Calculated properties

[PW91] Ag₃NaCl₄ (Pm3̄m) (remark: doubtful: it includes the strain energy of another functional's geometry): energy of mixing from AgCl and NaCl in the Fm-3m structure = -4.536 meV/atom